Simulation summary

## I4_1/amd MoB(001) contact on F-43m NdPdBi(100)
r²SCAN+rVV10 with HSE06 band edges results
remark: this method failed a lab check: a barrier's change between two metals on one substrate; 4f levels left out
n-type barrier height: 0.29 eV
p-type barrier height: -0.08 eV

## Al0.7Ti0.3O1.65/4H-SiC stack
r²SCAN with hybrid band edges results
remark: a learned potential made the glass
valence-band offset (semiconductor minus the insulator): 2.868 eV

## P63/mmc AuSn(0001) on Pm-3m VTc(111)
r²SCAN+rVV10 results
work of separation (WoS): 4.39 J m-2
minimum atom–atom distance between film and substrate: 2.69 Å
CPD: 0.68 eV

## ZrO2 with a crystalline WZrN2 metal gate, with 4.5 O/nm² at the interface
r²SCAN with HSE06 band edges results
remark: a learned potential made the glass; doubtful
p-type barrier height: 3.744 eV